First-principles data

[DFT (r2SCAN)] Li5Sr2Pd5 in No. 47, interstitial Be atom (Be(i)): change in total magnetization of the cell upon insertion of one Be atom = 0.00 Bohr magnetons
[DFT (r2SCAN)] Zr3PbO in No. 63, interstitial Be atom (Be(i)): change in total magnetization of the cell upon insertion of one Be atom = 0.00 Bohr magnetons
[r2SCAN+rVV10] Hg2CdTe2S in No. 36, interstitial Be atom (Be(i)): change in total magnetization of the cell upon insertion of one Be atom = 0.00 Bohr magnetons